Computed values

Ni2CuAl (P3m1) | GGA-PBE | theoretical density: 7.364 g/cm³ | mean NN distance: 2.452 Å | lattice parameter a: 4.045 Å | lattice parameter c: 9.925 Å
Mg4Se3S (P-43m) | r²SCAN | V/N: 25 Å³ per atom